DFT results

Crystal	System	Functional	Closest nonbonded contact between adsorbate Co and surface H [Å]	Largest Δd(Co-C) on adsorption [Å]	Largest change in C-C bond length on adsorption [Å]
CoCp2 adsorbed on α-quartz SiO2(0001) with 9.7 geminal silanols per nm²	coverage 0.70 per nm², intact	r2SCAN+rVV10	2.64	0.065	-0.029